Calculated properties

Compound	System	Method	Remark	lg of the lowest-barrier 2 metal–H → H2 rate in s⁻¹, 0 charge state, 100 °C	lg of the lowest-barrier 2 metal–H → H2 rate in s⁻¹, 0 charge state, 250 °C	lg of the lowest-barrier 2 metal–H → H2 rate in s⁻¹, 0 charge state, 400 °C
two H on one O site, (2H)_O, in amorphous InGaZnO4 with a low density of 5.24 g/cm³	mean over sites	HSE06 (relaxed in HSE06) + transition-state theory with r2SCAN prefactors	a learned potential made the glass; not checked against measurements	-4.9	0.2	3.1